{"formula": "Si–Ge bond-breaking reaction in the etching of SiGe by aqueous HF2⁻ with NH4⁺, modeled by the SiH(GeH3)(OH)-GeH3 cluster", "case": "3 additional explicit water molecules, 1 M preassociated etchant, associative pathway", "xc": "PBE0-D3(BJ)/SMD//B3LYP-D4", "remark": "this method missed its lab check", "reactant-complex free energy at 25 °C, referenced to the free reactants [kJ mol⁻¹]": 15.4, "free energy of the Si–F bond-forming transition state TS1 relative to the isolated reactants at 25 °C [kJ mol⁻¹]": 58.7, "G_rel of the 1st intermediate (adduct, T = 25 °C, referenced to separated reactants) [kJ mol⁻¹]": 35.5, "ΔG‡(TS2) with respect to the separated reactants for Si–Ge bond scission at 25 °C [kJ mol⁻¹]": 59.2, "G(INT2) − G(separated reactants) at 25 °C (bond broken, new group on the center) [kJ mol⁻¹]": 44.1, "G(TS3, 3 H transfers) − ΣG(isolated reactants) at 25 °C [kJ mol⁻¹]": 45.3}